Crystal; Symmetry; Case; Theory; Electron affinity [eV]
CaSn2S5; Pmmn, No. 59; 2D sheet, 2-layer slab; r2SCAN+rVV10; 4.92